Calculated properties

PBEsol on r2SCAN geometries run on HfN in Fm-3m, Ga on Hf's site at the coherent twin boundary through the cations on (111) (remark: not checked against measurements) finished: segregation energy at the site closest to the fault plane (negative = bound) = 0.807 eV, segregation energy at the lowest-energy site near the fault (negative = bound) = -0.063 eV
DFT-HSE06 run on 4H-SiC in P63mc, Ru on Si's site, on the hexagonal site of Si, net spin 1 μB at charge +1 and 0 μB at charge 0 (remark: such values missed their lab check) finished: FWHM at 0 K of the luminescence from electron capture by a centre of charge +1 = 0.35 eV, spectral width of the emission at T = 0 K (h⁺ capture, initial q = 0) = 0.34 eV
r2SCAN+rVV10 run on hydroxylated monoclinic ZrO2(-111), with 4.5 bridging OH per nm², band of the Hf-O stretch of O bonded to Hf and two Zr (one mode per cell) at the reacting site after the step O-H* + HfCl4 → O-HfCl3* + HCl, 1.3 nm² cell (remark: the product may have lower forms) finished: average interatomic distance in the bonds that stretch = 2.008 angstrom, longitudinal interatomic force constant (Cartesian IFC) of the bond = 10.6 eV/Å², proportion of the band due to the named motion = 43 %
DFT-r2SCAN run on 3C-GaP, Ga-on-P antisite, total spin moment of 2 μB in the 0 charge state and 1 μB in the -1 charge state (remark: the spin is unsure; such energies were too low in their lab check) finished: vertical photoluminescence energy for electron capture at charge 0 = 1.00 eV, optical ionization energy (vertical) for electron detrapping from charge -1 = 1.44 eV, vertical photoluminescence energy for hole capture at charge -1 = 0.41 eV, E_abs for hole photoemission to the valence band from q = 0 (vertical) = 0.85 eV
DD-PBE0 on r2SCAN geometries run on interstitially incorporated Ca in amorphous In2O3, charge state q = +2, arithmetic mean over cells (remark: not checked against measurements; a learned potential made the glass) finished: activation barrier for moving 10 Å from the ground-state site = 2.73 eV
rev-vdW-DF2 run on CoH(PF3)3* → CoH(PF3)2* + PF3* on Co/Si-terminated CoSi2(110) finished: cobalt-phosphorus distance in the activated complex (bond being broken) = 3.51 angstrom, TS imaginary mode frequency with a frozen slab (absolute value) = 23 cm⁻¹, Bader charge on the adsorbate in the transition state (net) = -0.48 e, ZPE(TS) − ZPE(reactant state) = -0.06 eV
DFT-r2SCAN run on diamond (Fd-3m structure) in which silicon substitutes for 1.56% of the carbon atoms (2.8×10²¹ impurities per cubic centimeter), periodically doped with neutral impurities, r2SCAN cell parameters from before doping, excluding SOC (remark: not checked against measurements) finished: conduction band edge shift ΔE_c on doping (lowest split level) = -0.111 eV, unfolding weight of the lowest-energy CBM sublevel = 49 %, ΔE_C on doping, 2nd-lowest sublevel of the split edge = 0.026 eV, unfolding weight of the second CBM sublevel in order of increasing energy = 48 %
optB88-vdW//rev-vdW-DF2 run on CH3C(CH2)(CH3)N on B/Mo(110) at an B precoverage of 23.2 atoms/nm², surface cell area 1.12 nm² (remark: the same calculation in rev-vdW-DF2 missed its lab check on clean surfaces) finished: energy of formation from CH4(g), NH3(g) and H2(g) = 1.39 eV, adsorption energy difference from the bare surface (positive if weaker) = 0.29 eV